DFT results

compound, system, method, remark, photoluminescence linewidth at 0 K for recombination of a conduction-band electron with the defect in charge state +2 [eV]
baddeleyite-type hafnium(IV) oxide, "O-site vacancy, on the O site with 3 Hf neighbours at a mean 2.08 Å, net spin 0 μB at charge +2 and 1 μB at charge +1", HSE06, such values missed their lab check, 0.50